| compound | symmetry | theory | γ_surf [J/m²] |
|---|---|---|---|
| orthorhombic FeCoSi(013) surface | Pnma, orthorhombic | r2SCAN | 1.83 |
| triclinic Zn8Ga4TaSb3N16(110) surface | P1, triclinic | r2SCAN | 1.45 |
| orthorhombic Mn2GeTe4(100) surface | Pnma, orthorhombic | r²SCAN+rVV10 | 0.32 |
| tetragonal Ba3In2O6(100) surface | I4/mmm, tetragonal | r2SCAN | 0.82 |